- RhIrGa$_{2}$ [Fm$\bar{3}$m]: r2SCAN mean Bader charge (Rh) -0.52 e, mean Bader charge (Ir) -1.04 e, mean Bader charge (Ga) 0.78 e